Calculated properties

BaSb2Zn2 (space group Pnma) by HSE06 -> calculated minimum direct energy gap 0.22 eV, calculated electronic band gap E_g with SOC included 0.00 eV
Ag2Ca4Pd (space group R-3m) by r²SCAN -> avg. Bader vol. (Ca) 16.7 Å^3, avg. Bader vol. (Pd) 34.0 Å^3, avg. Bader vol. (Ag) 45.0 Å^3
ClFe24K6LiS26 (space group Pmm2) by r²SCAN -> d_NN(Fe–S) 2.28 angstrom, d_NN(Li–S) 2.49 angstrom, d_NN(K–Cl) 3.10 angstrom
TaVW6 (space group P4/mmm) by r²SCAN -> average volume per atom 15.8 Å³ per atom
Ba2Te4Ti (space group P2_1/m) by r²SCAN+rVV10 -> m*_h,b 0.31 m_e, m*_h (19° off [10−1]) 1.5 m_e, m*_h (3° off [101]) 6.5 m_e
Pt9Sc2Ta (space group P4/mmm) by r²SCAN -> scandium 3d density of states at the Fermi energy per eV per scandium atom 0.041, tantalum 5d density of states at the Fermi energy per eV per tantalum atom 0.097, platinum 5d density of states at the Fermi energy per eV per platinum atom 0.38
Ga3Pt4Zn4 (space group Immm) by r²SCAN -> density of states at the Fermi level 0.37 per eV per atom
Ru4SbZr3 (space group R-3m) by r²SCAN -> absorption cross section per unit volume of a small sphere in water from 400 to 700 nm 7.4 μm²/μm³, absorption cross section per unit volume of a small sphere in water from 700 to 1350 nm 2.2 μm²/μm³
Ag2GaMg (space group P4/mmm) by r²SCAN -> reflectance at 450 nm 69 %, reflectance at 550 nm 68 %, reflectance at 633 nm 68 %, reflectance at 650 nm 69 %
AuBe5-type ZrNi5 (space group F-43m) by r²SCAN -> zirconium site moment -0.11 Bohr magnetons
Al3CoCuNiZr3 (space group P-6) by r²SCAN -> copper 3d occupation number per atom 9.6, centroid of the occupied Cu 3d PDOS (E_F = 0) -3.58 eV, aluminum 3p occupation number per atom 2.5, centroid of the occupied Al 3p PDOS (E_F = 0) -2.92 eV
O4Pa2Se (space group R-3m) by r²SCAN shifted to the HSE06 gap -> calculated blueshift of the absorption onset from the bandgap 0.20 eV, lowest photon energy with direct absorption coefficient α_dir ≥ 10 μm⁻¹ 1.98 eV, direct optical absorption coefficient α at λ = 589 nm 16 per μm, ideal solar conversion efficiency of a 0.5 micron thick PV cell without phonon-assisted absorption 21.1 %
CaN8Na4U3 (space group R-3m) by r²SCAN -> ab-plane effective electron mass 8.5 m_e, electron effective mass along [001] 8.4 m_e
DyGeLi (space group P-62m) by r²SCAN -> dysprosium 5d density of states at the Fermi energy per eV per dysprosium atom 0.057, germanium 4s density of states at the Fermi energy per eV per germanium atom 0.001, germanium 4p density of states at the Fermi energy per eV per germanium atom 0.055
CeCsSTe (space group P-6m2) by r²SCAN+rVV10 -> avg. Bader vol. (Cs) 39.1 Å^3, avg. Bader vol. (Ce) 22.2 Å^3, avg. Bader vol. (Te) 47.6 Å^3, avg. Bader vol. (S) 35.8 Å^3
Ga2GeTa5 (space group I4/mcm) by r²SCAN -> real relative permittivity (n² − k²) at 633 nm 3.3, imaginary dielectric function ε_2(633 nm) 19
BiOsSe (space group P21/c) by r²SCAN -> elastic stiffness C11 232 GPa, elastic stiffness C12 75.4 GPa, elastic stiffness C13 72.8 GPa, elastic stiffness C22 279 GPa, elastic stiffness C23 63.1 GPa, elastic stiffness C33 244 GPa
MoNbTa (space group Fmm2) by r²SCAN -> elastic stiffness C44 82.6 GPa, elastic stiffness C55 81.9 GPa, elastic stiffness C66 28.1 GPa
Mg7Sc6 (space group R-3m) by r²SCAN -> scandium 3d occupation number per atom 1.9, centroid of the occupied Sc 3d PDOS (E_F = 0) -0.79 eV
Br3ClGd2H2 (space group P3m1) by r²SCAN+rVV10 shifted to the HSE06 gap -> lowest photon energy with direct absorption coefficient α_dir ≥ 1 μm⁻¹ 4.91 eV, calculated blueshift of the absorption onset from the bandgap 0.14 eV, lowest photon energy with direct absorption coefficient α_dir ≥ 10 μm⁻¹ 5.27 eV, direct optical absorption coefficient α at λ = 589 nm 0.00 per μm, ideal solar conversion efficiency of a 0.5 micron thick PV cell without phonon-assisted absorption 0.0 %
antifluorite Br6K2Re by r²SCAN+rVV10 -> electric field gradient V_zz at K 0.006 ×10²¹ V/m², K-site field-gradient asymmetry parameter 0.00, magnitude of C_Q(K) 0.0083 MHz, highest NQR transition frequency for K 0.0041 MHz, electric field gradient V_zz at Br 30.4 ×10²¹ V/m², Br-site field-gradient asymmetry parameter 0.01
PTc3 (space group I-42m) by r²SCAN -> E_form -0.38 eV per atom
C7H5BF2O3 (space group P2_1/c) by r²SCAN+rVV10 -> electron effective mass along a 3.3 m_e, electron effective mass along the b axis 5.0 m_e
RhRuSnY (space group F-43m) by HSE06 -> calculated electronic band gap 0.00 eV
CuPtAsS2 (space group Cmc21) by r²SCAN -> d_NN(Cu–S) 2.24 angstrom, d_NN(As–S) 2.28 angstrom, d_NN(Pt–S) 2.42 angstrom
Bi2CoSc6 (space group P-62m) by r²SCAN -> unscreened plasma frequency 1.92 eV, rms electron group velocity at E_F 2.31 ×10⁵ m/s, electrical resistivity times electron MFP 33.2 ×10⁻¹⁶ Ω m², plasma frequency along the direction where it is lowest 1.48 eV, maximum plasma frequency 2.59 eV, resistivity–mean free path product along the best axis 18.8 ×10⁻¹⁶ Ω m²
As3BiP2Sc6 (space group C2/m) by r²SCAN -> density of states at the Fermi level 0.14 per eV per atom
KNaO3Se (space group P-3m1) by r²SCAN -> electron band mass 1.20 m_e
Ag2Ga8Zn (space group C2/m) by r²SCAN -> interband imaginary permittivity ε″ at 3 eV 14, interband imaginary permittivity ε″ at 5 eV 3.2
Se8Sn4Sr (space group R-3m) by r²SCAN+rVV10 -> d_NN(Sn–Se) 2.75 angstrom, d_NN(Sr–Se) 3.08 angstrom
Bi4S7Sr (space group Cm) by r²SCAN+rVV10 -> electron band mass 0.34 m_e
half-Heusler FeSbTi by r²SCAN -> titanium 3d density of states at the Fermi energy per eV per titanium atom 0.40, iron 3d density of states at the Fermi energy per eV per iron atom 0.65, antimony 5s density of states at the Fermi energy per eV per antimony atom 0.004, antimony 5p density of states at the Fermi energy per eV per antimony atom 0.053